DFT results

formula, space group, functional, average volume per atom [Å³/atom]
HfPd7Au4, P-1, r²SCAN, 16.1
Ba3RhIn, C2/m, r²SCAN, 39.4
ScAg6Zn5, Cmmm, r²SCAN, 16.2
Na3InU3Se8, R-3m, r2SCAN+rVV10, 27.2
Sc6UO12, R-3, r²SCAN, 11.9
LiCr2SbO6, R3, r2SCAN+U, 10.3
CuP4N7, Pmn2_1, r²SCAN, 11.6
CaHf2WO8, Cmmm, r²SCAN, 12.6